BeHg3Te4 (No. 121), (100) slab, 15.7 Å film
functional: PBEsol
remark: doubtful: the cells may differ in a second way, such as a distortion that only some of them made, so their differences needn't come from the stated change
ionization potential: 5.04 eV

NdTlS2 (No. 166), (11-20) slab, 4.1 Å film
functional: PBEsol+SOC
specific surface energy: 0.53 J m-2

Co2FeSi (No. 225), Pb-on-Fe substitution (Pb(Fe)), 1 in 8
functional: r2SCAN-L
N(E) within ~0.4 eV of E_F: 0.862 states/eV per atom
total spin magnetic moment of the cell: 42.09 μ_B
maximum atom-resolved spin moment: 2.926 μ_B

Ga3B15P16O2 (No. 143), far pair
functional: HSE06
remark: doubtful: it includes the strain energy of another functional's geometry
pair binding energy (negative = bound): -1.845 eV

CdHg3Se4 (No. 31), Te-on-Se substitution (Te(Se)) (site 1 of 3), 1 in 16
functional: HSE06
remark: doubtful: it includes the strain energy of another functional's geometry
energy of substitution: 0.22 eV

Ti2NiAl3 (No. 194)
functional: EAM (force field)
remark: doubtful: it relaxed to a cell whose proportions differ from the given one's by over 8%
modulus of rigidity (Hill average): 24.53 GPa
E_Hill: 67.38 GPa
elastic constant C11: 124.9 GPa
elastic constant C12: 69.68 GPa
elastic constant C13: 73.35 GPa
elastic constant C33: 117.6 GPa

YZnNiGe2 (No. 119)
functional: PBEsol
elastic constant C33: 198.9 GPa
elastic constant C44: 59.47 GPa
ν_VRH: 0.286
longitudinal wave velocity of the polycrystalline aggregate: 5.107 km/s
polycrystalline transverse sound velocity: 2.797 km/s
θ_D from elastic constants: 365.4 K

TiTa2 (No. 139), (110) slab, 13.9 Å film
functional: r2SCAN
N(E) within ~0.2 eV of E_F: 1.496 states/eV per atom

YRhPdIn (No. 216), Au-on-Rh substitution (Au(Rh)), 1 in 8
functional: HSE06
N(E) within ~0.4 eV of E_F: 0.507 states/eV per atom

Mg2HgZn2Se5 (No. 119), (100) slab, 8.3 Å film
functional: PET-MAD-S 1.6 (machine-learned potential)
specific surface energy: 0.42 J m-2

CrCoP (No. 62)
functional: r2SCAN
magnetization M: 0.75 μ_B/atom

BaCuSnSb (Cmcm), (100) surface, 11.8 Å film
functional: PBEsol
vacuum work function: 3.38 eV

Zr6Zn5In (Immm), (001) surface, 6.5 Å film
functional: PBEsol
N(E) within ~0.2 eV of E_F: 1.004 states/eV per atom

Ta2Ru (No. 139), (001) slab, 4.8 Å film
functional: PET-MAD-S 1.6 (machine-learned potential)
specific surface energy: 3.67 J m-2

BaS3 (Aea2), (010) surface, 8.6 Å film
functional: r2SCAN+D4
ionization potential: 4.92 eV

TiRu2Ge, (110)-oriented film, about 8 Å thick, with Pb for the outermost Ge
functional: r2SCAN
N(E) within ~0.2 eV of E_F: 0.566 states/eV per atom

TiTa (No. 123), (101) slab, 10.3 Å film
functional: EAM (force field)
specific surface energy: 2.13 J m-2

Hf3Ta2S3Se7 (No. 156), Cl-on-Se substitution (Cl(Se)) (site 4 of 7), 1 in 21
functional: r2SCAN+SOC
remark: doubtful: it includes the strain energy of another functional's geometry
energy of substitution: -0.48 eV

lithia (No. 136), (101) slab, 10.0 Å film
functional: LDA
remark: doubtful: it includes the strain energy of another functional's geometry
specific surface energy: 0.97 J m-2

molybdenum dioxydichloride, F-on-O substitution (F(O)) (site 2 of 2) in a sheet, 1 in 8
functional: r2SCAN+rVV10
remark: doubtful: the result may have an error that comes from the set-up or the analysis
maximum atom-resolved spin moment: 0.235 μ_B

1T-hafnium(IV) telluride (No. 164), Sr-on-Hf substitution (Sr(Hf)), 1 in 9
functional: r2SCAN+D3(BJ)
N(E) within ~0.4 eV of E_F: 0.273 states/eV per atom

Cs4BeP2 (R-3m), (11-20) surface, 6.0 Å film
functional: HSE06
calculated energy gap: 0.92 eV

Ge2O3, neutral Ge vacancy (V(Ge)) (3-fold site) in a sheet, 30-atom cell
functional: GAM
remark: doubtful
EA: 3.67 eV

Ca2Ir4ZnP3 (No. 115), neutral Ir vacancy (V(Ir)) (site 2 of 3), 30-atom cell, from the pure elements
functional: PET-OMat-S (machine-learned potential)
formation energy E_f: 1.29 eV

MnPdO4 (No. 14)
functional: LDA
calculated electronic gap between occupied and empty levels: 0.000 eV

Mo2ReSe6 (No. 8)
functional: HSE06+D3(BJ)
N(E) within ~0.2 eV of E_F: 0.297 states/eV per atom

SrNi2Zn3 (No. 63)
functional: PBEsol
N(E) within ~0.4 eV of E_F: 0.526 states/eV per atom

WMoS4 (Pc), sheet, 2 layers
functional: r2SCAN+D3(BJ)
cleavage energy E_cl: 0.47 J m-2

Sc4AsTe3 (No. 139), I-on-Te substitution (I(Te)) (site 1 of 2), 1 in 12
functional: PET-MAD-S 1.6 (machine-learned potential)
energy of substitution: 0.99 eV

face-centered tetragonal indium metal, substitutional Li (Li(In)), 1 in 32
functional: vdW-DF-C09
remark: doubtful: it includes the strain energy of another functional's geometry
energy of substitution: -0.47 eV

MgCo4Ga3 (R-3m), In substituting for Ga (8-fold site), 1 in 12
functional: HSE06
energy of substitution: 1.36 eV

In2Ga4As3Sb3 (No. 157)
functional: r2SCAN+SOC
remark: doubtful: it includes the strain energy of another functional's geometry
E_f: -0.31 eV per atom